Computed values

Within DFT-HSE06, CaLaAgSe3 (space group P21/m) is found to have a computed band gap of 1.57 eV.
Fe3O4F2 (space group C2/m) was studied in r2SCAN+U, where its hole mass (along b) equals 0.66 m_e, its hole mass (at 6° from a) equals 1.4 m_e and its hole mass (at 6° from the normal to the ab plane) equals 5.5 m_e.
tetragonal Ag2Pd5Mo (space group I4/mmm) was studied in DFT-r2SCAN, where its states at the Fermi level per eV per atom of its element (Mo 4d) equals 1.88, its states at the Fermi level per eV per atom of its element (Pd 4d) equals 0.33 and its states at the Fermi level per eV per atom of its element (Ag 4d) equals 0.074.
hexagonal Pt2BiTe2 (space group P63/mmc) was studied in r2SCAN+rVV10, where its absorption of a small sphere in water (400 to 700 nm) equals 16 μm²/μm³ and its absorption of a small sphere in water (700 to 1350 nm) equals 4.9 μm²/μm³.
monoclinic Al2AuPd3 (space group P21/m) was studied in DFT-r2SCAN, where its elastic constant (C44) equals 67.5 GPa, its elastic constant (C55) equals 47.0 GPa, its elastic constant (C66) equals 76.7 GPa, its elastic constant (C15) equals -1.2 GPa, its elastic constant (C25) equals 4.0 GPa and its elastic constant (C35) equals -2.2 GPa.
CsAcSnSe3 (space group P21/m) was studied in r2SCAN+rVV10, where its formation energy equals -1.52 eV/atom.
tetragonal SrRbI2Cl (space group P4/mmm) was studied in r2SCAN+rVV10, where its formation energy equals -2.05 eV/atom.
Within DFT-r2SCAN, hexagonal RhMnGe (space group P63/mmc) is found to have a states at the Fermi level of 0.42 per eV per atom.
orthorhombic Zn2Mg4Sc5 (space group Pbam) was studied in DFT-r2SCAN, where its states at the Fermi level per eV per atom of its element (Sc 3d) equals 1.40 and its states at the Fermi level per eV per atom of its element (Zn 3d) equals 0.017.
hexagonal MnScC2 (space group P63/mmc) was studied in DFT-r2SCAN, where its nearest neighbours (C–C) equals 1.49 Å, its nearest neighbours (Mn–C) equals 2.06 Å and its nearest neighbours (Sc–C) equals 2.42 Å.
Within DFT-r2SCAN, tetragonal Zr4HfScSi4 (space group P4/m) is found to have a states at Fermi level with spin-orbit coupling of 0.61 per eV per atom and a cohesive energy with spin-orbit coupling of 5.99 eV/atom.
Within DFT-r2SCAN, LaPtF7 (space group P21/c) is found to have a cohesive energy with spin-orbit coupling of 4.56 eV/atom.
NaLi2YBi2 (space group P-3m1) was studied in DFT-r2SCAN, where its field gradient Vzz (Na) equals -0.19 ×10²¹ V/m², its field gradient's asymmetry (Na) equals 0.00, its quadrupole coupling size (Na) equals 0.477 MHz, its highest NQR line (Na) equals 0.238 MHz, its field gradient Vzz (Li) equals 0.048 ×10²¹ V/m² and its field gradient's asymmetry (Li) equals 0.00.
rhombohedral SnSrS3 (space group R-3) was studied in r2SCAN+rVV10, where its computed band gap equals 2.10 eV.
HfZr3Ir2 (space group Pmc21) was studied in DFT-r2SCAN, where its states at Fermi level with spin-orbit coupling equals 0.68 per eV per atom and its cohesive energy with spin-orbit coupling equals 6.70 eV/atom.
Within r2SCAN+rVV10, monoclinic YTbK2Se4 (space group P2/m) is found to have a mean electron effective mass of 0.54 m_e.